Simulation summary

Q: What does r2SCAN+rVV10 give for wurtzite BeO containing 41.7 at.% zinc relative to total cations (stress-free, one quasi-random Be28Zn20O48 cell)?
A: The mean Z* of Be normal to the c axis is 1.89 e, the mean BEC of Be along c is 1.95 e, the mean Z* of Zn normal to the c axis is 1.96 e, the mean BEC of Zn along c is 2.05 e, the mean Z* of O normal to the c axis is -1.92 e and the mean BEC of O along c is -1.99 e.

Q: What does r2SCAN+rVV10 give for monoclinic (P21/c) ZrO2 with Be on 3.12% of the cation sites and compensating vacancies on 1.56% of the O sites (stress-free, one quasi-random Zr31BeO63 cell)?
A: The Z*(Be), mean is 2.02 e, the Z*(Zr), mean is 5.27 e and the Z*(O), mean is -2.63 e.

Q: What does r2SCAN+rVV10 give for ZrO2:Be (Pca2₁, 3.12% cation-site substitution, 1.56% of O sites vacant for charge balance) ((001) film at 0% biaxial strain, one quasi-random Zr31BeO63 cell)?
A: The Z*(Be), mean is 1.99 e, the Z*(Zr), mean is 5.36 e and the Z*(O), mean is -2.67 e.

Q: What does r2SCAN+rVV10 give for Be-doped monoclinic HfO2 (P21/c) with Be on 3.12% of cation sites and charge-compensating vacancies on 1.56% of O sites (clamped to the polar phase's (001) plane at +2% biaxial strain, in its own lowest orientation, one quasi-random Hf31BeO63 cell)?
A: The Z*(Be), mean is 2.03 e, the Z*(Hf), mean is 5.11 e and the Z*(O), mean is -2.54 e.

Task: estimate the r2SCAN+rVV10 result for tetragonal (P42/nmc) ZrO2 with Be on 9.38% of the cation sites and compensating vacancies on 4.69% of the O sites (stress-free, one quasi-random Zr29Be3O61 cell) (remark: the tetragonal cell is distorted, and is tetragonal only on average).
Answer: Z*(Be), mean 2.02 e, Z*(Zr), mean 5.28 e and Z*(O), mean -2.61 e

Q: What does r2SCAN+rVV10 give for wurtzite BeO containing 25 at.% magnesium relative to total cations (stress-free, one quasi-random Be36Mg12O48 cell)?
A: The mean Z* of Be normal to the c axis is 1.82 e, the mean BEC of Be along c is 1.86 e, the mean Z* of Mg normal to the c axis is 1.89 e, the mean BEC of Mg along c is 2.02 e, the mean Z* of O normal to the c axis is -1.84 e and the mean BEC of O along c is -1.90 e.